Compound  System  Theory  Remark  Smallest-magnitude principal value of the ¹¹B hyperfine tensor [MHz]  Principal ¹¹B hyperfine coupling constant with the second-largest absolute value [MHz]  ¹¹B principal hyperfine component Azz (largest in magnitude) [MHz]  Core-polarization contribution to the ¹¹B isotropic hyperfine coupling constant [MHz]
Si  B_i defect, charge 0, spin 1/2, about Cs symmetry, nucleus: B with 4 Si at 1.98 to 2.14 Å, part of the defect and with the most spin  HSE06 hybrid DFT  this charge is never the stable one; in a test radical the isotropic part was over 25% off the all-electron value  14.2  14.3  78.1  -30.7
c-BN  N_i defect, charge 0, spin 1/2, about D2 symmetry, nucleus: B with 4 N at 1.55 to 1.56 Å, 6.03 Å from the atom with the most spin, mean of 4 alike  HSE06 hybrid DFT  in a test radical the isotropic part was over 25% off the all-electron value  1.63  1.73  1.94  -0.03
β-Si3N4  nearest-neighbor O_N–B_Si pair, charge -1, spin 1/2, on the N site with 3 Si at a mean 1.74 Å, about C1 symmetry, nucleus: B with 3 N at 1.52 to 1.55 Å and 1 Si at 2.27 Å, part of the defect and with the most spin  HSE06 hybrid DFT  this charge is never the stable one; in a test radical the isotropic part was over 25% off the all-electron value  41.1  41.4  152  -52.8
4H-SiC  nearest-neighbor O_C–B_C pair, 4H polytype, charge 0, spin 1/2, on the hexagonal site of C and the quasi-cubic site of C, about Cs symmetry, nucleus: B with 4 Si at 1.89 to 1.96 Å, part of the defect, 3.16 Å from the atom with the most spin  HSE06 hybrid DFT  in a test radical the isotropic part was over 25% off the all-electron value  0.00  -1.90  -2.10  -0.17